Calculated properties

crystal	symmetry	functional	result
tetragonal AgGa2Mg2	P4/mbm, #127	r2SCAN meta-GGA	maximum ρλ over the transport axes 15.9 ×10⁻¹⁶ Ω m²
hexagonal Bi3Ge3La10	P-62m, #189	r2SCAN meta-GGA	maximum ρλ over the transport axes 54.6 ×10⁻¹⁶ Ω m²; degree of spin polarization of the current 73 %
orthorhombic Au2Sr3Zn3	Cmcm, #63	r2SCAN meta-GGA	maximum ρλ over the transport axes 39.2 ×10⁻¹⁶ Ω m²
Sc2Ti2Sn2O	I4/mmm	r2SCAN meta-GGA	maximum ρλ over the transport axes 40.1 ×10⁻¹⁶ Ω m²
tetragonal InSb2Zr2	P4/mbm, #127	r2SCAN meta-GGA	maximum ρλ over the transport axes 33.0 ×10⁻¹⁶ Ω m²
tetragonal CrNb2	I4/mmm, #139	r2SCAN meta-GGA	maximum ρλ over the transport axes 10.6 ×10⁻¹⁶ Ω m²; degree of spin polarization of the current -5 %
orthorhombic B2CoMn2	Cmmm, #65	r2SCAN meta-GGA	maximum ρλ over the transport axes 13.0 ×10⁻¹⁶ Ω m²; degree of spin polarization of the current 59 %
tetragonal CuTiZr2	P4/mmm, #123	r2SCAN meta-GGA	maximum ρλ over the transport axes 26.4 ×10⁻¹⁶ Ω m²
monoclinic Ir3LaP2	C2/m, #12	r2SCAN meta-GGA	maximum ρλ over the transport axes 78.4 ×10⁻¹⁶ Ω m²
MgTiNi14	P4/mmm	r2SCAN meta-GGA	maximum ρλ over the transport axes 15.8 ×10⁻¹⁶ Ω m²; degree of spin polarization of the current 49 %
TaPt3Al2	P4/mmm	r2SCAN meta-GGA	maximum ρλ over the transport axes 11.6 ×10⁻¹⁶ Ω m²
monoclinic La6PSb2Te3	C2/m, #12	r2SCAN+rVV10	maximum ρλ over the transport axes 43.1 ×10⁻¹⁶ Ω m²
orthorhombic CrIr5Ru2	Fmm2, #42	r2SCAN meta-GGA	maximum ρλ over the transport axes 8.37 ×10⁻¹⁶ Ω m²
rhombohedral S2ScY	R3m, #160	r2SCAN meta-GGA	maximum ρλ over the transport axes 81.9 ×10⁻¹⁶ Ω m²
monoclinic GeIr4Si3	Pm, #6	r2SCAN meta-GGA	maximum ρλ over the transport axes 33.9 ×10⁻¹⁶ Ω m²
hexagonal CrRh2	P63/mmc, #194	r2SCAN meta-GGA	maximum ρλ over the transport axes 30.5 ×10⁻¹⁶ Ω m²